First-principles data

We ran PBEsol on HSE06 geometries on Os on Ti's site in rutile TiO2 [P42/mnm] (charge +1, spin 3/2, about D2h symmetry) and found that its total oxygen spin population is 1.00 electrons, its total osmium spin population is 1.72 electrons and its total titanium spin population is 0.28 electrons. When the Rh<sub>Zr</sub> defect in baddeleyite (zirconia) (-2 charge state, S = 1/2, symmetry close to C1) is calculated with DFT-HSE06 (remark: this charge is never the stable one), the total oxygen spin population is 0.16 electrons, the total rhodium spin population is 0.82 electrons and the total zirconium spin population is 0.02 electrons.